orthorhombic SiGeC2 in Ama2, No. 40; PBEsol (remark: doubtful: the cell and its end members may not have kept one structure); excess enthalpy over a mechanical mixture of Ama2 SiC and Ama2 GeC: 40.08 meV atom⁻¹